Computed values

With DFT (r2SCAN), we obtain for V_O–N complex near the a-SiO₂/a-InGaZnO₄ interface, model 2 (distance from interface 1 into the amorphous InGaZnO₄: 1.2 Å) (remark: one site in one model; the glass itself may hold the carrier; the defect moves or rebonds away from this site; includes a wider rearrangement of the stack; an unsure charge correction; its depth differs with its charge; the same calculation in HSE06 missed its lab check) a +5/+4 CTL referenced to the VBM of amorphous InGaZnO₄ of 0.71 eV.